1. 4H-SiC (space group P6_3mc, #186), Ag replacing Si (Ag_Si), 4H polytype, charge +1, spin 1, on the hexagonal site of Si, about C1 symmetry, nucleus: C with 3 Si at 1.85 to 1.89 Å and 1 Ag at 2.12 Å, 3.51 Å from the atom with the most spin: r2SCAN on HSE06 geometries (remark: in a test radical the isotropic part was over 25% off the all-electron value) isotropic HFCC for ¹³C 21.5 MHz, anisotropic ¹³C HFC A_aniso (A∥ = A_iso + 2A_aniso) 12.4 MHz
2. diamond (C), substitutional Au atom (Au_C), charge +1, spin 1, about C3v symmetry, nucleus: C with 3 C at 1.50 Å and 1 Au at 1.90 Å, 1.9 Å from the atom with the most spin: PBEsol on HSE06 geometries isotropic HFCC for ¹³C -2.02 MHz, anisotropic ¹³C HFC A_aniso (A∥ = A_iso + 2A_aniso) -0.42 MHz, spin density integrated over the atom's Voronoi cell 0.014 electrons